According to HSE06, KAgTa₂N₄ (P3̄m1) has a formation energy of -0.68 eV/atom.